Simulation summary

Q: What does r²SCAN+rVV10 give for indium aluminum arsenide (In7AlAs8) [#216]?
A: The isochoric specific heat at 298 K is 0.263 J/(g K).

Task: estimate the r²SCAN+U result for bismuth iron indium oxide (BiFe2InO6) [#146] (absolute temperature 300 K).
Answer: lattice thermal conductivity (a) 4.7 W/(m K), lattice thermal conductivity (b) 4.7 W/(m K) and lattice thermal conductivity (c) 4.0 W/(m K)